{"formula": "trirutile-type LiNbMoO6", "xc": "an optimally tuned hybrid (PBE-based)", "tuned amount of Fock exchange in the short range [%]": 20.3, "spread Ω of the Wannier function used in the optimal tuning [Å²]": 1.16}
{"formula": "trigonal Cs2HfF6", "sg": "P-3m1, trigonal", "xc": "an optimally tuned hybrid (PBE-based)", "tuned amount of Fock exchange in the short range [%]": 42.5, "spread Ω of the Wannier function used in the optimal tuning [Å²]": 1.51}
{"formula": "ilmenite NaBiO3", "xc": "an optimally tuned hybrid (PBE-based)", "tuned amount of Fock exchange in the short range [%]": 19.5, "spread Ω of the Wannier function used in the optimal tuning [Å²]": 0.93}
{"formula": "monoclinic In(TeO3)Cl", "sg": "P21/c, monoclinic", "xc": "an optimally tuned hybrid (PBE-based)", "tuned amount of Fock exchange in the short range [%]": 22.8, "spread Ω of the Wannier function used in the optimal tuning [Å²]": 1.01}
{"formula": "monoclinic Ca2MgMoO6", "sg": "P21/c, monoclinic", "xc": "an optimally tuned hybrid (PBE-based)", "tuned amount of Fock exchange in the short range [%]": 23.1, "spread Ω of the Wannier function used in the optimal tuning [Å²]": 1.19}
{"formula": "orthorhombic BaZn(CO3)2", "sg": "P212121, orthorhombic", "xc": "an optimally tuned hybrid (PBE-based)", "tuned amount of Fock exchange in the short range [%]": 34.9, "spread Ω of the Wannier function used in the optimal tuning [Å²]": 1.90}
{"formula": "LuAgF4", "sg": "P-6", "xc": "an optimally tuned hybrid (PBE-based)", "tuned amount of Fock exchange in the short range [%]": 48.0, "spread Ω of the Wannier function used in the optimal tuning [Å²]": 1.53}
{"formula": "orthorhombic Cd3Hf2O7", "sg": "Cmc21, orthorhombic", "xc": "an optimally tuned hybrid (PBE-based)", "tuned amount of Fock exchange in the short range [%]": 23.7, "spread Ω of the Wannier function used in the optimal tuning [Å²]": 1.67}